First-principles data

crystal & space group & theory & density of states within about 0.2 eV of the Fermi level [states/eV per atom] & mean Fermi velocity [10⁵ m/s] \\
\hline
CaLaIrCu & Amm2 & MS1 & 0.563 & 3.972 \\